First-principles data

According to r2SCAN, 1T-NbSe2 (P-3m1) has an electronic DOS in a window of about ±0.4 eV centered on the Fermi energy of 0.524 states/eV per atom.